crystal & symmetry & case & functional & remark & substitution energy [eV] \\
\hline
CaTl$_2$O$_4$ & Cmcm & $\mathrm{Pb_{Tl}}$ defect, 1/12 substitution & BEEF-vdW & doubtful: it includes the strain energy of another functional's geometry & -0.81 \\
Au$_8$Sn & I4/mmm & $\mathrm{Al_{Sn}}$ defect, 1/8 substitution & r2SCAN meta-GGA & - & -0.82 \\